First-principles data

formula; theory; remark; result
isolated Au adatom on one pseudomorphic Au layer grown on W(110); GGA-PBEsol; "not checked against measurements; the added element's arrangement is assumed"; "hopping diffusion barrier in the easiest direction 0.326 eV; barrier for exchange with a surface atom 0.898 eV"
isolated Ru adatom on Cu(111) whose top layer contains Pd at a fraction of 1/4; RPBE; "not checked against measurements; the added element's arrangement is assumed"; hopping diffusion barrier in the easiest direction 0.165 eV
one W adatom on surface-alloyed Mo(110) (top-layer atomic ratio W:Mo = 1:3); RPBE; "not checked against measurements; the added element's arrangement is assumed"; hopping diffusion barrier in the easiest direction 0.752 eV
isolated W adatom on Ru(0001) whose top layer contains Si at a fraction of 1/4; GGA-PBEsol; "not checked against measurements; the added element's arrangement is assumed"; "hopping diffusion barrier in the easiest direction 0.674 eV; barrier for exchange with a surface atom 0.787 eV"
single Mo adatom on a single pseudomorphic layer of W on Ta(110); GGA-PBEsol; "not checked against measurements; the added element's arrangement is assumed"; hopping diffusion barrier in the easiest direction 0.974 eV